crystal, space group, method, result
Y3BiS2, P-3m1, r²SCAN, mean Bader atomic volume of yttrium 16.2 Å³; mean Bader atomic volume of bismuth 40.2 Å³; mean Bader atomic volume of sulfur 28.4 Å³
orthorhombic Er5Si4, -, r²SCAN, mean Bader atomic volume of erbium 17.4 Å³; mean Bader atomic volume of silicon 28.4 Å³
CeAuCd, P-62m, r²SCAN, mean Bader atomic volume of cerium 22.3 Å³; mean Bader atomic volume of gold 28.3 Å³; mean Bader atomic volume of cadmium 23.1 Å³
RbPtPb, C2/m, r²SCAN, mean Bader atomic volume of rubidium 29.6 Å³; mean Bader atomic volume of platinum 29.8 Å³; mean Bader atomic volume of lead 37.4 Å³
Ba2Ca2Ga3, C2/m, r²SCAN, mean Bader atomic volume of barium 36.6 Å³; mean Bader atomic volume of calcium 19.0 Å³; mean Bader atomic volume of gallium 42.1 Å³
Pb5I2F8, R3m, r2SCAN+rVV10, mean Bader atomic volume of lead 21.2 Å³; mean Bader atomic volume of iodine 42.5 Å³; mean Bader atomic volume of fluorine 13.3 Å³
Ba3Ta2S8, P2/m, r2SCAN+rVV10, mean Bader atomic volume of barium 26.2 Å³; mean Bader atomic volume of tantalum 11.8 Å³; mean Bader atomic volume of sulfur 27.8 Å³
PrPdP, P6_3/mmc, r²SCAN, mean Bader atomic volume of praseodymium 19.6 Å³; mean Bader atomic volume of palladium 20.5 Å³; mean Bader atomic volume of phosphorus 21.7 Å³
vanadium(III) oxide, P-1, r2SCAN+U, mean Bader atomic volume of vanadium 8.0 Å³; mean Bader atomic volume of oxygen 11.0 Å³
Zr2Te3, C2/m, r2SCAN+rVV10, mean Bader atomic volume of zirconium 15.9 Å³; mean Bader atomic volume of tellurium 36.4 Å³
Ag2ZnGaS4, I-4, r²SCAN, mean Bader atomic volume of silver 21.1 Å³; mean Bader atomic volume of zinc 13.1 Å³; mean Bader atomic volume of gallium 12.5 Å³; mean Bader atomic volume of sulfur 25.6 Å³
BaSr2IrO5, Immm, r²SCAN, mean Bader atomic volume of barium 23.8 Å³; mean Bader atomic volume of strontium 16.5 Å³; mean Bader atomic volume of iridium 11.9 Å³; mean Bader atomic volume of oxygen 13.6 Å³
rutile manganese difluoride, -, r2SCAN+U, mean Bader atomic volume of manganese 10.2 Å³; mean Bader atomic volume of fluorine 14.7 Å³
HfCu6Al6, Immm, r²SCAN, mean Bader atomic volume of hafnium 15.9 Å³; mean Bader atomic volume of copper 16.3 Å³; mean Bader atomic volume of aluminum 10.8 Å³
Na3MnCr3Se8, R-3m, r²SCAN, mean Bader atomic volume of sodium 9.6 Å³; mean Bader atomic volume of manganese 10.6 Å³; mean Bader atomic volume of chromium 10.7 Å³; mean Bader atomic volume of selenium 31.8 Å³
La3Co13B2, P6/mmm, r²SCAN, mean Bader atomic volume of lanthanum 19.1 Å³; mean Bader atomic volume of cobalt 13.0 Å³; mean Bader atomic volume of boron 8.4 Å³
β-Tl2UO2(TeO3)2, -, r2SCAN+rVV10, mean Bader atomic volume of thallium 27.5 Å³; mean Bader atomic volume of uranium 14.6 Å³; mean Bader atomic volume of tellurium 18.9 Å³; mean Bader atomic volume of oxygen 15.2 Å³
ZrV2B2, I4/mmm, r²SCAN, mean Bader atomic volume of zirconium 12.4 Å³; mean Bader atomic volume of vanadium 10.9 Å³; mean Bader atomic volume of boron 12.0 Å³
Tb6IrBr10, P-1, r2SCAN+rVV10, mean Bader atomic volume of terbium 17.8 Å³; mean Bader atomic volume of iridium 35.7 Å³; mean Bader atomic volume of bromine 38.0 Å³
C24H34O2S2, P-1, r2SCAN+rVV10, mean Bader atomic volume of carbon 9.1 Å³; mean Bader atomic volume of hydrogen 6.8 Å³; mean Bader atomic volume of oxygen 17.9 Å³; mean Bader atomic volume of sulfur 23.6 Å³
V15Ru, Pm-3m, r²SCAN, mean Bader atomic volume of vanadium 12.8 Å³; mean Bader atomic volume of ruthenium 20.2 Å³
Ba2MgGa2As4, C2/m, r2SCAN+rVV10, mean Bader atomic volume of barium 27.5 Å³; mean Bader atomic volume of magnesium 6.8 Å³; mean Bader atomic volume of gallium 16.1 Å³; mean Bader atomic volume of arsenic 33.6 Å³
NpPuS3, Pnma, r²SCAN, mean Bader atomic volume of neptunium 20.3 Å³; mean Bader atomic volume of plutonium 20.0 Å³; mean Bader atomic volume of sulfur 24.9 Å³
Zr6VTe2, P-62m, r²SCAN, mean Bader atomic volume of zirconium 18.9 Å³; mean Bader atomic volume of vanadium 22.1 Å³; mean Bader atomic volume of tellurium 30.4 Å³
IrPtBi6, C2/m, r2SCAN+rVV10, mean Bader atomic volume of iridium 24.0 Å³; mean Bader atomic volume of platinum 24.7 Å³; mean Bader atomic volume of bismuth 30.5 Å³
MnPd12Sb3, P4/mmm, r²SCAN, mean Bader atomic volume of manganese 11.3 Å³; mean Bader atomic volume of palladium 16.0 Å³; mean Bader atomic volume of antimony 17.0 Å³
V4Mo3Sn, P4/mmm, r²SCAN, mean Bader atomic volume of vanadium 11.1 Å³; mean Bader atomic volume of molybdenum 18.3 Å³; mean Bader atomic volume of tin 20.6 Å³
Sc5In2Sb, I4/mcm, r²SCAN, mean Bader atomic volume of scandium 14.8 Å³; mean Bader atomic volume of indium 34.8 Å³; mean Bader atomic volume of antimony 40.8 Å³
Pd7Cu3, C2/m, r²SCAN, mean Bader atomic volume of palladium 15.2 Å³; mean Bader atomic volume of copper 11.2 Å³
PdCuZn, I4mm, r²SCAN, mean Bader atomic volume of palladium 16.3 Å³; mean Bader atomic volume of copper 11.9 Å³; mean Bader atomic volume of zinc 11.4 Å³
Ca2Ga3Sn, Cm, r²SCAN, mean Bader atomic volume of calcium 14.9 Å³; mean Bader atomic volume of gallium 24.9 Å³; mean Bader atomic volume of tin 32.9 Å³
GdPt4In, F-43m, r²SCAN, mean Bader atomic volume of gadolinium 15.9 Å³; mean Bader atomic volume of platinum 19.0 Å³; mean Bader atomic volume of indium 17.9 Å³